RPBE gives the (110) surface of La5Tl2 [C2/c] (remark: on (110), next to La) a barrier to splitting gaseous CH4 in RPBE of 0.90 eV, a transition-state energy for splitting CH4 in RPBE of 0.90 eV and an energy of CH4's fragments side by side in RPBE of -0.49 eV.
RPBE gives the (001) Au5Ag6Pt19B4 surface [No. 6] (remark: on the PtAg4Au side of (001), next to Pt) a barrier to splitting gaseous CH4 in RPBE of 1.09 eV, a transition-state energy for splitting CH4 in RPBE of 1.09 eV and an energy of CH4's fragments side by side in RPBE of 0.81 eV.